First-principles data

NiCl2(10-14) facet, ligand transfer Cl* + CF3COOH → CF3COO* + HCl, which hands CF3COO to a top Ni atom (originally bonded to 5 Cl), in-plane supercell area: 1.44 nm2; r2SCAN+rVV10; length of the new O-Ni bond in the product 1.96 Å